First-principles data

PBEsol run on Ti₂MoCu in #123 finished: density of states N(E) averaged over approximately EF ± 0.2 eV = 0.957 states/eV per atom, ⟨vF⟩ = 3.262 10⁵ m/s, arithmetic mean of the Voigt and Reuss shear moduli = 46.67 GPa, E_VRH = 127.4 GPa, elastic stiffness constant C11 = 241.4 GPa, elastic stiffness constant C12 = 144.4 GPa
HSEsol run on La6GaSn2 in P-62m, (10-10) surface, 21.2 Å film finished: density of states N(E) averaged over approximately EF ± 0.2 eV = 1.006 states/eV per atom
PBEsol run on VRuO3 in P-1 finished: density of states N(E) averaged over approximately EF ± 0.2 eV = 0.506 states/eV per atom, DOS spin polarization near EF = 31.12 %, maximum spin magnetic moment on a single atom = 0.904 Bohr magnetons
HSEsol run on Ca₂Rh in #225, (111) facet, 3.9 Å film finished: density of states N(E) averaged over approximately EF ± 0.2 eV = 0.621 states/eV per atom
vdW-DF2 run on Ti₄NbGa₃ in #139 finished: density of states N(E) averaged over approximately EF ± 0.2 eV = 0.506 states/eV per atom
HSE06 run on TiPd₂Zn₃ in #99, (110) facet, 9.0 Å film (remark: doubtful) finished: density of states N(E) averaged over approximately EF ± 0.2 eV = 0.310 states/eV per atom
vdW-DF-cx run on Mg₅Rh₆Sn in #65, (010) facet, 13.1 Å film (remark: doubtful) finished: density of states N(E) averaged over approximately EF ± 0.2 eV = 0.536 states/eV per atom
HSE06 run on Sn2Te3 in R-3m finished: density of states N(E) averaged over approximately EF ± 0.2 eV = 0.431 states/eV per atom
r²SCAN run on Sr₄AuGa in #123 finished: density of states N(E) averaged over approximately EF ± 0.2 eV = 0.875 states/eV per atom
r²SCAN+SOC run on A15 Mo, (001) facet, 5.6 Å film finished: density of states N(E) averaged over approximately EF ± 0.2 eV = 1.332 states/eV per atom
TASK run on ScGe₃ in #63, (001) facet, 9.5 Å film finished: density of states N(E) averaged over approximately EF ± 0.2 eV = 0.432 states/eV per atom
rev-vdW-DF2 run on Ba₃Ag₂Sn₂, (001)-oriented film, about 8 Å thick (on the ordered crystal's own axes), with Si for the outermost Sn finished: density of states N(E) averaged over approximately EF ± 0.2 eV = 0.689 states/eV per atom